[PBEsol] hydroxylated monoclinic ZrO2(-111) slab carrying 2.3 terminal OH groups, 2.3 bridging OH groups and 2.3 H2O molecules per square nanometer, band of the torsion of OH2 bonded to Zr (3 modes per cell), 1.3 nm² cell (remark: such values missed their lab check in r2SCAN+rVV10): harmonic wavenumber (intensity-weighted mean) = 526 cm-1
[PBEsol] amorphous SiO2 with 4.1 OH per nm², band of the Si-O stretch of OH bonded to Si (mixed with the bend of OH bonded to Si; one mode per cell) at the reacting site after the step O-H* + Si(nPr)Cl3 → O-Si(nPr)Cl2* + HCl, 1.5 nm² cell (remark: such values missed their lab check in r2SCAN+rVV10; one small patch, and a learned potential made the glass; the product may have lower forms): harmonic wavenumber = 899 cm-1
[PBEsol] Si(100)-(2×1):H,NH2 (one of each per dimer, NH2 at the same end of every dimer in a row), band of the antisymmetric deformation of CH3 bonded to Si (6 modes per cell) at the reacting site after the step N-H* + SiMe3(NMe2) → N-SiMe3* + HNMe2, 1.2 nm² cell (remark: the product may have lower forms): harmonic wavenumber (intensity-weighted mean) = 1377 cm-1
[r2SCAN+rVV10] β-Si3N4(0001) with 6.0 NH2 and 6.0 NH per nm², gain peak (mostly the antisymmetric deformation of CH3 bonded to N) in the infrared difference spectrum (after less before, reacting groups only, field normal to the surface, 20 cm-1 line width) of the step N-H* + SiMe2(NMe2)2 → N-SiMe2(NMe2)* + HNMe2, 1.5 nm² cell (remark: such values missed their lab check in r2SCAN+rVV10; the product may have lower forms): harmonic wavenumber = 1505 cm-1